Task: estimate the hybrid DFT (HSE06) result for Li2SrPbBr6 (space group R3).
Answer: computed bandgap 4.37 eV

Task: estimate the hybrid DFT (HSE06) result for SrNdAuTe3 (space group Cmcm) (remark: 4f levels left out).
Answer: computed bandgap 1.17 eV

Task: estimate the DFT (r2SCAN) result for BaMgIn2Ge (space group Imm2).
Answer: computed bandgap 0.00 eV

Task: estimate the hybrid DFT (HSE06) result for KCrSn2Br8 (space group P-1).
Answer: computed bandgap 2.36 eV

Q: What does hybrid DFT (HSE06) give for Mg2PtSn (space group P6_3/mmc)?
A: The computed bandgap is 0.00 eV.

Q: What does hybrid DFT (HSE06) give for PaZrBr5 (space group P21/m)?
A: The computed bandgap is 0.22 eV.

Task: estimate the hybrid DFT (HSE06) result for Sc7GaS5 (space group Cmcm).
Answer: computed bandgap 0.00 eV

Task: estimate the hybrid DFT (HSE06) result for Cs2CrF6 (space group Fm-3m).
Answer: computed bandgap 3.28 eV

Q: What does DFT (r2SCAN) give for CsAgCdF6 (space group Imma)?
A: The computed bandgap is 1.00 eV.

Task: estimate the DFT (r2SCAN) result for Pd8In2Al (space group Immm).
Answer: computed bandgap 0.00 eV

Q: What does hybrid DFT (HSE06) give for CsCuPdF5 (space group Imma)?
A: The computed bandgap is 2.62 eV.

Task: estimate the hybrid DFT (HSE06) result for BaSr2PbF8 (space group I4/mmm).
Answer: computed bandgap 6.78 eV

Q: What does hybrid DFT (HSE06) give for InGaBr4 (space group P2/c)?
A: The computed bandgap is 3.54 eV.

Q: What does DFT (r2SCAN) give for Ca2Mg3Ga4 (space group Cmce)?
A: The computed bandgap is 0.00 eV.

Task: estimate the hybrid DFT (HSE06) result for LaIrF6 (space group P-31c).
Answer: computed bandgap 4.63 eV

Q: What does DFT (r2SCAN) give for NiCu14Sn (space group Amm2)?
A: The computed bandgap is 0.00 eV.

Q: What does hybrid DFT (HSE06) give for CuMgBr4 (space group C2/m)?
A: The computed bandgap is 1.47 eV.

Q: What does hybrid DFT (HSE06) give for C18H11F (space group P2_1)?
A: The computed bandgap is 2.29 eV.

Task: estimate the hybrid DFT (HSE06) result for PbCd2NpO6 (space group R3).
Answer: computed bandgap 2.91 eV

Task: estimate the hybrid DFT (HSE06) result for CrF4 (space group P21/c).
Answer: computed bandgap 2.70 eV

Q: What does hybrid DFT (HSE06) give for Mg2ZnF6 (space group P-3m1)?
A: The computed bandgap is 7.96 eV.

Q: What does hybrid DFT (HSE06) give for Sc3Hf3TaN8 (space group R-3m)?
A: The computed bandgap is 0.00 eV.

Q: What does DFT (r2SCAN) give for La2PtCu5 (space group Cmcm)?
A: The computed bandgap is 0.00 eV.

Task: estimate the hybrid DFT (HSE06) result for Ba3Bi2CdO9 (space group P-3m1).
Answer: computed bandgap 0.00 eV